Computed values

Si(100)-(2×1), with one F on each dimer atom, etch step F2(g) → F (on a further Si and a further Si) + F (on the site's own Si), with the surface's Si-Si parted (the first reaction of F2 near the Si-Si back bond of (*Ge)(*Si)SiF2; once the site has reacted with 1 F2; Ge in place of one of the site's Si neighbours), 1.18 nm² cell by r²SCAN+rVV10 (remark: its k-points omit Γ, so the gap may be too wide) -> highest occupied level of the slab (before the step, relative to vacuum) -6.73 eV, lowest unoccupied level of the slab (before the step, relative to vacuum) -5.28 eV
α-cristobalite SiO2(101) with 4.9 single silanols per nm², etch step (*O)3Ge(OH) + HCl(g) → (*O)3GeCl + H2O(g) (HCl replacing OH; Ge in place of the reacting Si atom), 1.63 nm² cell by r²SCAN+rVV10 -> highest occupied level of the slab (before the step, relative to vacuum) -8.34 eV, lowest unoccupied level of the slab (before the step, relative to vacuum) -1.97 eV, highest occupied level of the slab (after the step, with any gaseous product gone, relative to vacuum) -8.07 eV, lowest unoccupied level of the slab (after the step, with any gaseous product gone, relative to vacuum) -1.94 eV